DFT results

a free-standing (001) film of 4 cation layers cut from θ (C2/m) Al2O3, indexed on a 11.8 × 2.9 × 5.6 Å cell, bare | r2SCAN+rVV10 (remark: not checked against measurements; it may have no barrier to the lower form; only metastable) | magnitude of the in-plane cation–anion polar displacement at the film center: 0.061 Å | unsigned cation–anion polar displacement along the film normal at mid-thickness: 0.023 Å